First-principles data

Task: estimate the r2SCAN+U result for Zr2MnNaF11(1 0 0) in C2/m (top layer half a layer of F, then F).
Answer: mean in-plane tensile surface stress 0.3 N/m

Q: What does r²SCAN give for the (10-11) surface of YZn5 in P6/mmm (ending in YZn2 over Zn)?
A: The work function is 3.71 eV.

Task: estimate the r²SCAN result for a dilute oxygen substitutional on nitrogen (O_{N}) in ordered Zr0.125Ti0.875N in Fm-3m.
Answer: enthalpy of dissolution per solute atom at saturation 0.44 eV and change in volume on solute incorporation 1.2 Å³ per solute atom

Q: What does DD-RSH-CAM give for a lithium substitutional on calcium (Li_{Ca}) in Ca4SiN4 in P2_1/c (crystallographic site 4e, x/a = 0.35, y/b = 0.65, z/c = 0.23)?
A: The acceptor level (0/−1) above Ev is 1.08 eV and the acceptor level (0/−1) below Ec is 1.85 eV.